- grossite (CaAl₄O₇): r²SCAN0 theoretical E_gap 7.02 eV
- tetragonal AgCd₂GaTe₄ (I4̄2m): strained cells' levels (r²SCAN, without spin-orbit coupling) valence-band deformation potential 2.5 eV